Simulation summary

Formula  System  Theory  Result
exit-channel complex of the gas-phase MoO2I2 + TiCl4 → MoO2ClI + TiCl3I ligand exchange  singlet spin state  ωB97X-D3(BJ)  scissile Mo–I bond distance 2.76 Å; Mayer bond order (MBO) of the Mo–I bond cleaved during the reaction 0.82; scissile Ti–Cl bond distance 4.19 Å; Mayer bond order (MBO) of the Ti–Cl bond cleaved during the reaction 0.00; separation of the molybdenum and chlorine atoms between which the reaction forms a bond 2.25 Å; Mo-Cl Mayer bond order (bond formed by the reaction) 1.11
gas-phase reaction MoO2I2 + (CH3)2NNH2 → MoO2(CH3N(CH3)NH)I + HI  -  ωB97X-D3(BJ)  length of the reacting Mo–I bond in the first reactant 2.57 Å; MBO(Mo–I) for the reacting bond in the first reactant 1.12; Hirshfeld atomic charge on molybdenum in reactant 1 0.75 e; H–N bond length (reacting bond, second reactant) 1.01 Å; MBO(H–N) for the reacting bond in the second reactant 0.99